{"compound": "Si(100)-p(2×2), bare, with buckled dimers", "system": "reaction SiH3(NiPr2) → SiH3* + NiPr2* (dissociative adsorption), cell area 1.18 nm²", "method": "rev-vdW-DF2//r²SCAN+rVV10", "remark": "not checked against measurements", "adsorption energy before reaction (negative if bound) [eV]": -1.24, "reaction energy (from the separated reactants to the product, at the best site found) [eV]": -2.53}